First-principles data

Calculations on orthorhombic ordered Hf0.75Ti0.25C [#47] with r2SCAN yield an enthalpy of formation of -1.11 eV/atom. With PET-OMat-S (machine-learned potential), we obtain for InGa2P2Sb [Cm] an enthalpy of formation of -0.18 eV/atom. With rev-vdW-DF2, we obtain for ZrNbGa2Sb2 [P4mm] an enthalpy of formation of -0.36 eV/atom. With LDA, we obtain for rhombohedral NaAgF6 [#148] (remark: doubtful: it includes the strain energy of another functional's geometry) an enthalpy of formation of -1.47 eV/atom. With r2SCAN, we obtain for In4SSe5 [C2/m] an enthalpy of formation of -0.62 eV/atom. Calculations on B3N2P [P3m1] with r2SCAN yield an enthalpy of formation of -0.51 eV/atom. With PBEsol, we obtain for cubic AgTl2AlF6 [#225] an enthalpy of formation of -2.33 eV/atom. Calculations on Pt4Pb [I4/m] with HSE06 yield an enthalpy of formation of -0.09 eV/atom.